With PBEsol, we obtain for GaTi2N in No. 194 a ρ(300 K) of 20.3 uOhm cm.
Calculations on Sn2Mo3V3 in No. 155 with r²SCAN yield a ρ(300 K) of 59.7 uOhm cm.
With PBEsol, we obtain for CdTi2Mo in P4/mmm (on the lattice of MgTi2Mo) a ρ(300 K) of 44.4 uOhm cm.
Calculations on BaZn5 in P6/mmm with r²SCAN yield a ρ(300 K) of 25.6 uOhm cm.
Calculations on VZr2C3 in No. 164 (same cell size and shape as Ta2VC3) with r²SCAN yield a ρ(300 K) of 35.2 uOhm cm.
With r²SCAN, we obtain for Zr4In2BO in P-3m1 a ρ(300 K) of 68.9 uOhm cm.
With r²SCAN, we obtain for Ir3Rh in P4/mmm a ρ(300 K) of 5.7 uOhm cm.
Calculations on titanium aluminide in No. 11 with PBEsol (remark: doubtful: it relaxed to a cell whose proportions differ from the given one's by over 8%) yield a ρ(300 K) of 30.8 uOhm cm. Measurements on TiAl (phase not stated) find a resistivity of 48.5 μΩ cm (fused sample).